Crystal; Symmetry; Case; Method; Remark; Result
ZnCdTe2; No. 160; mobile electrons; r2SCAN + spin-orbit coupling; -; "thermoelectric power at 600 K and a carrier density of 1e+18 cm⁻³ -303 μV/K; thermoelectric power at 600 K and a carrier density of 1e+19 cm⁻³ -132 μV/K; thermoelectric power at 600 K and a carrier density of 1e+20 cm⁻³ -49 μV/K"
AuVS2; P63/mmc; -; r2SCAN+U and HSE06; -; "optical dielectric constant 11.3; lattice contribution to the static dielectric constant 0.66; RI 3.36; Δn 0.157; normal-incidence reflectivity from ε_∞ 0.293; electronic polarizability 13.7 Å³ per formula unit"
PtSiS; Pca21; at 600 K; r²SCAN; -; "lattice thermal conductivity κ_L of an individual 100 nm crystallite along the a axis 9.0 W/m-K; phonon thermal conductivity in the b direction inside one 100 nm grain 6.3 W/m-K; κ_L ∥ c (within one 100 nm grain) 9.7 W/m-K"
delafossite silver gallium oxide; No. 166; gallium 2p3/2 core state; HSE; -; E_B referred to the valence-band maximum (VBM) 1112.71 eV
MoWTe4; No. 187; absolute temperature 600 K; r2SCAN+rVV10; -; "κ_lat 8.4 W/m-K; k_L (no isotope scattering) 8.6 W/m-K; κ_L at 100 nm grain size 5.3 W/m-K; phonon thermal diffusivity 5.3 mm²/s; constant-volume heat capacity 1.59 MJ/(m³ K); heat-capacity-weighted relative anharmonic linewidth (% of phonon frequency) 0.82"
ZrCaN2; No. 166; absolute temperature 600 K; r²SCAN; -; "50% quantile of the κ_L-weighted phonon frequency distribution for a 100 nm grain size 163 cm-1; 90% quantile of the κ_L-weighted phonon frequency distribution for a 100 nm grain size 345 cm-1"
BaLa2Se4; I-42d; -; r2SCAN+rVV10 and r2SCAN; -; "largest longitudinal piezoelectric stress constant 0.34 C/m2; largest longitudinal piezoelectric charge coefficient 6.4 pC/N; highest piezoelectric d constant for shear deformation 11.2 pC/N; hydrostatic charge coefficient d_h (absolute value) 0.0 pC/N; maximum longitudinal piezoelectric voltage coefficient 36.6 mV m/N; max. coupling kt² 0.7 %"
La3Sn7; Cmmm; -; r²SCAN; without LO-TO splitting; highest optical phonon frequency at Γ 152 cm-1
boron carbide; No. 8; -; r²SCAN; -; "highest electromechanical coupling k² in the thickness-shear mode 0.7 %; largest effective transverse piezoelectric coefficient of a clamped film 0.27 C/m2; largest energy harvesting figure of merit e_31,f²/ε 1.0 GPa"
CuAg2AsS4; No. 82; -; r²SCAN; without LO-TO splitting; highest optical phonon frequency at Γ 350 cm-1
CuPN2; I-42d; -; r²SCAN; -; "NLO coefficient d_powder 4.74 pm/V; maximum second-order NLO coefficient d for co-polarized fundamental and SH waves 6.47 pm/V; Miller's rule coefficient Δ 0.036 pm/V"
BaB2Se6; Cmce; -; r²SCAN; -; heat of formation -0.70 eV per atom